First-principles data

[r²SCAN] monoclinic zirconia (P21/c, #14), Cl-C pair (Cl_O–C_O), charge -1, on the O site with 4 Zr at 2.15 to 2.27 Å and the O site with 3 Zr at 2.05 to 2.16 Å, atom: Zr with 5 O at 2.12 to 2.22 Å, 1 C at 2.19 Å and 1 Cl at 2.43 Å, 2.2 Å from the defect: QTAIM atomic charge of Zr in the ground state = 2.45 e, change in Zr Bader charge relative to the perfect crystal = -0.21 e
[r²SCAN] monoclinic HZO (HfZrO4) (Pc, #7), H-vacancy pair (H_i–V_O), polar orthorhombic phase, Hf and Zr in alternate (001) planes, charge -3, on the O site with 2 Zr at 2.04 to 2.16 Å and 1 Hf at 2.13 Å, atom: Zr with 1 H at 2.13 Å and 6 O at 2.14 to 2.85 Å, 2.0 Å from the defect: QTAIM atomic charge of Zr in the ground state = 1.71 e, change in Zr Bader charge relative to the perfect crystal = -0.96 e